Computed values

thermal ALD of TaSi2 on Si-terminated TaSi2(10-12) from Ta(N(CH3)2)5, then SiH2Cl2, doses: 10 Pa for 2 s then 100 Pa for 10 s, with 5 s purges by a mean-field microkinetic model on optB88-vdW//rev-vdW-DF2 (worse than guessing on published processes) (remark: this model missed its lab check; the model has no sink for the precursor's carbon, so any that stays limits growth; no growth of TaSi2, with solid SiC favoured; that may be false, as this functional puts deposition too far uphill) → net Si loading per cycle at T = 200 °C 0.00 atoms/nm², net Ta loading per cycle at T = 200 °C 0.00 atoms/nm²
Ti(N(CH₃)₂)4/purge/SiH₂I₂/purge sequence for thermal TiSi₂ ALD on C54-TiSi₂(111) with Si termination, doses: 10 Pa for 2 s then 100 Pa for 10 s, with 5 s purges by a mean-field microkinetic model on rev-vdW-DF2 (worse than guessing on published processes) (remark: this model missed its lab check; growth from the precursor alone may be false; the model has no sink for the precursor's carbon, so any that stays limits growth; saturation is unsure, as dense layers rebuild the surface; no growth of TiSi2, with solid C favoured; that may be false, as this functional puts deposition too far uphill) → net Si loading per cycle at T = 200 °C 0.00 atoms/nm², net Ti loading per cycle at T = 200 °C 0.00 atoms/nm²